crystal & system & theory & remark & result \\
\hline
amorphous In-Ga mixed oxide with a molar In-to-Ga ratio of 1:2 & O atom (neighbours Ga at 1.86 Å (which has 5 O), Ga at 1.89 Å (6 O), Ga at 1.94 Å (5 O)), quenched structure 2, no defects, broadening of 1 eV, energy axis shifted so the ZnO peak matches experiment & r2SCAN with a full core hole & not checked against measurements; a learned potential made the glass & O K-edge XAS peak cross-section (1st of 3 peaks) 1.21 Mb; maximum cross-section σ$_{max}$ of O K-edge absorption peak 2 of 3 1.13 Mb; σ$_{abs}$ at the 3rd of 3 O K-edge peaks 0.31 Mb \\
amorphous mixed oxide of indium, gallium and zinc in the atomic proportions 1:1:4 & O atom (of a hydroxyl; neighbours Zn at 1.97 Å (which has 5 O), Zn at 2.07 Å (5 O), Zn at 2.09 Å (5 O); H at 0.970 Å; 0.97 Å from the defect) at interstitial H (charge +1; as a hydroxyl; nearest metals Zn at 2.4 Å, Zn at 2.4 Å, Zn at 2.5 Å, Zn at 2.7 Å and In at 2.7 Å), 1 eV smearing, energy calibration from the experimental ZnO peak position & r2SCAN with half a core hole & not checked against measurements; a learned potential made the glass & O K-edge XAS peak cross-section (1st of 2 peaks) 1.40 Mb; maximum cross-section σ$_{max}$ of O K-edge absorption peak 2 of 2 0.99 Mb \\